Calculated properties

Within r2SCAN, the cesium chromium bromide Cs2CrBr6 in Fm-3m (+3% uniaxial strain parallel to [110]) is found to have a density ρ of 4.255 g/cm^3, a mean nearest-neighbour distance of 2.785 angstrom, a shortest bond length from Cr to its first coordination sphere of 2.493 angstrom, a maximum first-shell bond length around chromium of 2.506 angstrom and a mean transverse normal strain of -1.005 %.
Within r2SCAN, Ge1 Pd2 Si1 Ti2 in Pmc2_1 is found to have a density ρ of 7.509 g/cm^3, a mean nearest-neighbour distance of 2.490 angstrom, a unit cell dimension a of 3.801 angstrom, a unit-cell parameter b of 7.476 angstrom, a c-axis lattice parameter of 6.370 angstrom and a mean distance d_avg of the 13 nearest atoms from the Ti site of 2.913 angstrom.
Experiment gives CoFe (Pm-3m) a density of 8.2 g/cm³ (wairauite) and a = 2.86 Å (wairauite). CsCl-type CoFe was studied in PBEsol, where its density ρ equals 8.581 g/cm^3, its mean nearest-neighbour distance equals 2.434 angstrom, its unit cell dimension a equals 2.811 angstrom and its mean distance d_avg of the 8 nearest atoms from the Fe site equals 2.434 angstrom.
Within r2SCAN+rVV10, ZrTi2SnS8 in P3m1 is found to have a density ρ of 3.628 g/cm^3, a mean nearest-neighbour distance of 2.497 angstrom, a unit cell dimension a of 3.551 angstrom, a c-axis lattice parameter of 23.57 angstrom and a mean distance d_avg of the 6 nearest atoms from the Zr site of 2.539 angstrom.
Within r2SCAN, the magnesium cadmium mercury telluride MgCdHg2Te4 in P4mm is found to have a density ρ of 7.734 g/cm^3, a mean nearest-neighbour distance of 2.984 angstrom, a unit cell dimension a of 4.234 angstrom, a c-axis lattice parameter of 12.56 angstrom and a mean distance d_avg of the 6 nearest atoms from the Te site of 3.044 angstrom.
CH4N2Se in P2_1/c was studied in HSE06+D3, where its density ρ equals 1.957 g/cm^3, its mean nearest-neighbour distance equals 1.160 angstrom, its unit cell dimension a equals 4.342 angstrom, its unit-cell parameter b equals 7.305 angstrom, its c-axis lattice parameter equals 13.32 angstrom and its lattice parameter β (conventional cell) equals 98.64 degrees.
Within r2SCAN, Cd6 S1 Se3 Te2 in P3m1 is found to have a density ρ of 6.830 g/cm^3, a mean nearest-neighbour distance of 2.866 angstrom, a unit cell dimension a of 4.081 angstrom, a c-axis lattice parameter of 20.20 angstrom and a d_avg (Cd site to first-shell neighbours) of 2.878 angstrom.
Cd5MgS5Se in Cm was studied in r2SCAN, where its density ρ equals 4.478 g/cm^3, its mean nearest-neighbour distance equals 2.525 angstrom, its unit cell dimension a equals 15.37 angstrom, its unit-cell parameter b equals 4.170 angstrom, its c-axis lattice parameter equals 9.895 angstrom and its lattice parameter β (conventional cell) equals 105.1 degrees.